KNa$_4$Cl$_5$ [R$\bar{3}$m] was studied in DFT-LDA, where its formation energy equals -2.04 eV per atom.

Ba$_2$SrAs$_2$ [P$\bar{3}$m1] was studied in SOGGA, where its formation energy equals -1.02 eV per atom.